{"compound": "monoclinic hafnium(IV) oxide", "system": "S_O–La_Hf complex, charge 0, spin 1/2, on the O site with 3 Hf at a mean 2.08 Å, about C1 symmetry, nucleus: Hf with 6 O at 2.05 to 2.20 Å and 1 S at 2.49 Å, 2.49 Å from the atom with the most spin", "method": "r2SCAN on HSE06 geometries", "remark": "this charge is never the stable one; the isotropic part lacks core polarization", "isotropic component of the ¹⁷⁷Hf hyperfine tensor [MHz]": -14.8, "¹⁷⁷Hf anisotropic hyperfine parameter b (A∥ = a + 2b) [MHz]": -0.74}